Simulation summary

Calculations on Sc5Ti3N8 (R-3m, #166) (anion: N) with r²SCAN yield an energy of hydrolysis to NH3 of -1.50 eV per H₂O.